Simulation summary

Q: What does r2SCAN on HSE06 geometries give for the vacancy-Sn pair (Va_O–Sn_Hf) in monoclinic hafnium(IV) oxide (charge -1, spin 1/2, on the O site with 3 Hf at a mean 2.08 Å, about C1 symmetry, nucleus: O with 3 Hf at 2.07 to 2.15 Å, 2.89 Å from the atom with the most spin) (remark: in a test radical the isotropic part was over 25% off the all-electron value)?
A: The isotropic ¹⁷O hyperfine coupling a is -24.7 MHz and the axial ¹⁷O hyperfine coupling b (A∥ = a + 2b) is -2.75 MHz.

Q: What does PBEsol on HSE06 geometries give for a silicon–oxygen divacancy (Va_Si–Va_O) in low quartz (silicon(IV) oxide) (charge -1, spin 1/2, about C1 symmetry, nucleus: O with 1 Si at 1.59 Å, with the most spin)?
A: The isotropic ¹⁷O hyperfine coupling a is -44.6 MHz, the axial ¹⁷O hyperfine coupling b (A∥ = a + 2b) is -68.5 MHz, the quadrupole coupling eQVzz/h of ¹⁷O is -7.02 MHz and the net spin on the atom (in its Voronoi cell) is 0.465 electrons.

Task: estimate the r2SCAN on HSE06 geometries result for a substitutional Mn impurity at the Ga site (Mn_Ga) in monoclinic indium gallium zinc oxide (P2/m, No. 10) (Ga and Zn ordered in rows, charge 0, spin 2, about Cs symmetry, nucleus: O with 1 Ga at 1.87 Å, 1 Mn at 1.97 Å and 1 Zn at 1.98 Å, 1.97 Å from the atom with the most spin, mean of 2 alike) (remark: in a test radical the isotropic part was over 25% off the all-electron value).
Answer: isotropic ¹⁷O hyperfine coupling a -9.62 MHz and axial ¹⁷O hyperfine coupling b (A∥ = a + 2b) -0.55 MHz

Task: estimate the r2SCAN on HSE06 geometries result for the vacancy-Al pair (Va_Zn–Al_Zn) in zinc monoxide (charge 0, spin 1/2, about C1 symmetry, nucleus: O with 4 Zn at 1.96 to 1.99 Å, 3.0 Å from the atom with the most spin) (remark: in a test radical the isotropic part was over 25% off the all-electron value).
Answer: isotropic ¹⁷O hyperfine coupling a -5.06 MHz and axial ¹⁷O hyperfine coupling b (A∥ = a + 2b) -7.62 MHz

Q: What does HSE give for the N-C pair (N_O–C_Al) in α-aluminum(III) oxide (R-3c, No. 167) (charge -1, spin 1/2, about C1 symmetry, nucleus: O with 1 C at 1.44 Å and 3 Al at 1.94 to 2.13 Å, 1.44 Å from the atom with the most spin) (remark: this charge is never the stable one)?
A: The isotropic ¹⁷O hyperfine coupling a is -18.1 MHz, the axial ¹⁷O hyperfine coupling b (A∥ = a + 2b) is -10.8 MHz, the quadrupole coupling eQVzz/h of ¹⁷O is -8.68 MHz, the field-gradient asymmetry η is 0.24, the net spin on the atom (in its Voronoi cell) is 0.054 electrons and the net s spin on the atom (in its PAW sphere) is 0.002 electrons.

Q: What does PBEsol on HSE06 geometries give for C on O's site in β-Ga2O3 (C2/m) (charge +1, spin 1/2, on the O site with 3 Ga at a mean 1.87 Å, about Cs symmetry, nucleus: O with 4 Ga at 1.83 to 2.10 Å, 2.72 Å from the atom with the most spin, mean of 2 alike) (remark: this charge is never the stable one)?
A: The isotropic ¹⁷O hyperfine coupling a is -10.2 MHz, the axial ¹⁷O hyperfine coupling b (A∥ = a + 2b) is -8.13 MHz, the quadrupole coupling eQVzz/h of ¹⁷O is -2.50 MHz and the net spin on the atom (in its Voronoi cell) is 0.049 electrons.